Simulation summary

| Formula | Case | Method | Remark | net Mo growth per cycle at 400 °C [atoms/nm²] |
|---|---|---|---|---|
| thermal ALD of Mo on Mo(110) using Mo(PhMe)2 followed by O₂ | doses: 10 Pa for 2 s then 100 Pa for 10 s, with 5 s purges | a mean-field microkinetic model on r2SCAN+rVV10//rev-vdW-DF2 (worse than guessing on published processes) | this model missed its lab check; depends on steps whose barriers are unknown; the model has no sink for the precursor's carbon, so any that stays limits growth; saturation is unsure, as dense layers rebuild the surface; self-limited growth | 1.1 |